Sc3AlIn2N6 (space group Cm); PET-MAD-S 1.6+D3(BJ) (machine-learned potential); shear modulus (Hill average) 136.5 GPa; Young's modulus (Hill average) 336.1 GPa; highest zone-centre vibration of the computed cell 708.2 cm⁻¹; energy of mixing from ScInN2 and ScAlN2 in the Cm structure 36.47 meV/atom; Poisson's ratio (Hill average) 0.231; longitudinal speed of sound in a polycrystal 8.110 km/s
ScNbAlGaSb2 (space group Cm, no. 8); MACE-MPA-0 (machine-learned potential); shear modulus (Hill average) 38.35 GPa; Young's modulus (Hill average) 100.5 GPa; highest zone-centre vibration of the computed cell 304.8 cm⁻¹; energy of mixing from ScNbGa2Sb2 and ScNbAl2Sb2 in the Amm2 structure -2.368 meV/atom
Sc4PdPtCd2Zn4 (space group Cm, no. 8); PET-OMAD-S (machine-learned potential); shear modulus (Hill average) 44.85 GPa; Young's modulus (Hill average) 117.5 GPa; highest zone-centre vibration of the computed cell 283.4 cm⁻¹; energy of mixing from Sc2PtCdZn2 and Sc2PdCdZn2 in the Amm2 structure -0.349 meV/atom
Ba2SrSn3O9 (space group P-3m1); MACE-MPA-0 (machine-learned potential); shear modulus (Hill average) 83.12 GPa; Young's modulus (Hill average) 206.8 GPa; highest zone-centre vibration of the computed cell 710.3 cm⁻¹; energy of mixing from BaSnO3 and SrSnO3 in the Pm-3m structure 1.736 meV/atom; Poisson's ratio (Hill average) 0.244; longitudinal speed of sound in a polycrystal 6.083 km/s
PdZnAl4 (space group R-3m, no. 166); PET-MAD-S 1.6 (machine-learned potential); shear modulus (Hill average) 51.50 GPa; Young's modulus (Hill average) 130.9 GPa; elastic constant C11 163.4 GPa; elastic constant C12 62.07 GPa; elastic constant C13 52.23 GPa; elastic constant C33 197.6 GPa
Ga6P3Sb2As (space group Pm, no. 6); MACE-MPA-0 (machine-learned potential); shear modulus (Hill average) 33.18 GPa; Young's modulus (Hill average) 84.48 GPa; highest zone-centre vibration of the computed cell 336.6 cm⁻¹; energy of mixing from Ga2PAs and Ga2PSb in the Pm structure 8.670 meV/atom; Poisson's ratio (Hill average) 0.273; Vickers hardness (empirical estimate) 5.010 GPa
Sn4AsP3 (space group Pm-3m, no. 221); PET-OMAD-S (machine-learned potential); shear modulus (Hill average) 40.05 GPa; Young's modulus (Hill average) 102.2 GPa; highest zone-centre vibration of the computed cell 219.4 cm⁻¹; energy of mixing from SnP and SnAs in the Fm-3m structure 9.670 meV/atom; Poisson's ratio (Hill average) 0.277; longitudinal speed of sound in a polycrystal 4.575 km/s
Fe6Co3PdNi2 (space group Cmmm, no. 65); SevenNet-l3i5 (machine-learned potential); shear modulus (Hill average) 67.69 GPa; Young's modulus (Hill average) 182.9 GPa; Poisson's ratio (Hill average) 0.351
In3AlO6 (space group Cm); MACE-MPA-0 (machine-learned potential); shear modulus (Hill average) 44.51 GPa; Young's modulus (Hill average) 117.6 GPa; highest zone-centre vibration of the computed cell 668.6 cm⁻¹; Poisson's ratio (Hill average) 0.321; longitudinal speed of sound in a polycrystal 5.390 km/s; transverse speed of sound in a polycrystal 2.766 km/s
cubic perovskite SrZrO3; rigid-ion Morse (force field); shear modulus (Hill average) 100.9 GPa; Young's modulus (Hill average) 255.5 GPa; elastic constant C11 401.2 GPa; elastic constant C12 71.94 GPa; elastic constant C44 71.94 GPa; Poisson's ratio (Hill average) 0.266 [expt.: SrZrO3 (Pnma): Poisson's ratio 0.25; SrZrO3 (perovskite, Pnma): Young's modulus 169.5 GPa (ceramic, pressureless sintered, nanoindentation)]
cubic BaSnO3 (space group Pm-3m, no. 221); DFT (PBE); shear modulus (Hill average) 91.95 GPa; Young's modulus (Hill average) 222.7 GPa; elastic constant C11 251.7 GPa; elastic constant C12 66.93 GPa; elastic constant C44 91.68 GPa; Poisson's ratio (Hill average) 0.211 [expt.: shear modulus 99.9 GPa (cubic, ceramic), Young's modulus 244 GPa (ceramic, 298 K, 95% dense), Poisson's ratio 0.22 (cubic, ceramic, 298 K, about 95% dense, derived from measured E and G)]
MnFeS2O8 (space group C2/m, no. 12); MACE-MPA-0 (machine-learned potential); shear modulus (Hill average) 28.96 GPa; Young's modulus (Hill average) 74.34 GPa; highest zone-centre vibration of the computed cell 1136 cm⁻¹; energy of mixing from MnSO4 and FeSO4 in the Cmcm structure 3.942 meV/atom; Poisson's ratio (Hill average) 0.283; longitudinal speed of sound in a polycrystal 5.404 km/s
Co4SiV (space group Pmc2_1, no. 26); PET-OMat-S (machine-learned potential); shear modulus (Hill average) 91.52 GPa; Young's modulus (Hill average) 240.7 GPa; highest zone-centre vibration of the computed cell 389.1 cm⁻¹; Poisson's ratio (Hill average) 0.315; longitudinal speed of sound in a polycrystal 6.512 km/s; transverse speed of sound in a polycrystal 3.385 km/s
SnS2 (space group Fd-3m, no. 227); r2SCAN meta-GGA; shear modulus (Hill average) 29.76 GPa; Young's modulus (Hill average) 73.15 GPa; elastic constant C11 71.98 GPa; elastic constant C12 31.51 GPa; elastic constant C44 38.54 GPa; Poisson's ratio (Hill average) 0.229
MnFeNi2 (space group I-4m2, no. 119); PET-OMat-S (machine-learned potential); shear modulus (Hill average) 91.56 GPa; Young's modulus (Hill average) 173.0 GPa; elastic constant C11 144.6 GPa; elastic constant C12 49.89 GPa; elastic constant C13 4.64 GPa; elastic constant C33 88.85 GPa
Li2TaNbO6 (space group R-3, no. 148); SevenNet-0 (machine-learned potential); shear modulus (Hill average) 81.19 GPa; Young's modulus (Hill average) 200.5 GPa; highest zone-centre vibration of the computed cell 858.8 cm⁻¹; Poisson's ratio (Hill average) 0.235; longitudinal speed of sound in a polycrystal 6.361 km/s; transverse speed of sound in a polycrystal 3.744 km/s